Relaxed structures from a DFT study of the etch step (*O)3SiF + HF(g) + iPrOH(g) → (*O)2SiF2 + *OH + CH3(CH(CH3)(OH))(g) (HF breaking the Si-O back bond, with iPrOH as the proton's relay) on α-cristobalite SiO2(101) with 4.9 single silanols per nm²

They can include metastable forms, forms that only their symmetry keeps from distorting, and reference structures, such as a clean host or a free molecule. Many lattices were held, and may come from another functional. Learned potentials proposed many of the starting structures, and made any amorphous part.

A slab (3 C, 2 F, 24 H, 64 O and 32 Si atoms), relaxed in r2SCAN+rVV10 with the first 40 atoms held:
125
Lattice="12.8567 0 0 -2.0524 12.6918 0 0 0 27.5" pbc="T T F"
H 7.08 2.814 6
H 3.353 5.987 6
H -0.375 9.16 6
H 8.755 12.333 6
H 1.73 0.184 6.474
H 10.859 3.357 6.474
H 7.132 6.53 6.474
H 3.405 9.703 6.474
O 5.86 1.102 7.332
O 2.133 4.275 7.332
O 11.262 7.448 7.332
O 7.535 10.621 7.332
Si 6.589 2.542 7.355
Si 2.862 5.715 7.355
Si -0.866 8.888 7.355
Si 8.264 12.061 7.355
Si 2.254 0.295 7.843
O 9.267 0.518 7.773
Si 11.383 3.467 7.843
O 5.539 3.691 7.773
Si 7.656 6.64 7.843
O 1.812 6.864 7.773
Si 3.929 9.813 7.843
O 10.941 10.037 7.773
O 0 2.816 7.898
O 9.129 5.989 7.898
O 5.402 9.162 7.898
O 1.675 12.335 7.898
Si 5.232 0.017 8.345
O 2.383 1.84 8.29
Si 1.505 3.19 8.345
O 11.512 5.013 8.29
Si 10.634 6.363 8.345
O 7.785 8.186 8.29
Si 6.907 9.536 8.345
O 4.058 11.358 8.29
O 7.806 2.577 8.414
O 4.078 5.75 8.414
O 0.351 8.923 8.414
O 9.481 12.096 8.414
Si 9.111 1.723 8.845
O 10.409 2.68 8.866
Si 5.378 4.891 8.855
O 6.68 5.848 8.865
Si 1.649 8.064 8.857
O 2.953 9.021 8.865
Si 10.776 11.236 8.851
O -0.773 12.188 8.867
O 1.535 3.861 9.806
O 10.669 7.022 9.815
O 6.921 10.168 9.83
O 5.226 0.62 9.85
O 8.954 1.149 10.349
O 10.521 10.662 10.335
O 5.213 4.294 10.351
O 1.455 7.482 10.351
O 0.19 2.132 11.23
O 9.201 5.36 11.201
Si 4.611 0.408 11.33
Si 0.896 3.59 11.254
Si 9.997 6.773 11.252
O 5.484 8.525 11.296
Si 6.287 9.925 11.29
O 1.804 11.679 11.408
O -0.178 4.747 11.598
O 8.98 7.973 11.601
O 5.285 11.152 11.635
O 3.612 1.622 11.695
Si 11.083 10.827 11.846
Si 9.493 1.394 11.856
Si 5.7 4.523 11.882
Si 1.943 7.669 11.889
O -0.317 10.152 11.932
O 10.954 0.776 12.111
O 7.176 3.908 12.146
O 3.418 7.045 12.092
O 9.585 2.959 12.229
O 5.821 6.092 12.225
O -1.607 12.387 12.239
O 2.077 3.678 12.349
Si 8.721 4.319 12.348
O 2.052 9.223 12.297
O 5.829 0.458 12.414
Si 12.516 1.096 12.367
O 11.154 6.764 12.381
Si 4.95 7.446 12.393
O 7.461 9.967 12.4
Si 1.167 10.573 12.423
Si -0.389 5.886 12.735
Si 5.126 12.329 12.711
O 8.443 0.623 12.822
Si 3.359 2.797 12.793
O 0.898 6.855 12.826
Si 8.771 9.089 12.761
O 10.053 10.07 12.842
O 4.67 3.749 12.862
O -0.112 1.775 13.829
O 8.967 5.003 13.812
O 5.096 8.043 13.889
O 1.058 11.109 13.929
H 9.898 5.025 14.092
H 0.804 1.771 14.156
O 2.921 2.203 14.23
O -0.78 5.173 14.151
H 5.988 8.214 14.217
O 8.427 8.369 14.178
F 4.989 11.689 14.163
H 8.77 7.48 14.322
H -0.362 4.326 14.351
H 1.695 11.677 14.387
H 6.985 2.092 14.458
H 3.475 1.53 14.677
F 4.393 0.346 15.335
H 9.127 1.361 15.493
C 7.113 2.147 15.547
H 9.015 3.124 15.488
H 5.338 0.611 15.693
H 6.648 4.224 15.663
H 7.098 0.167 15.802
H 5.236 3.177 15.839
C 8.579 2.214 15.904
O 6.561 0.908 16.12
C 6.293 3.286 16.096
H 8.703 2.228 16.99
H 6.39 3.341 17.184
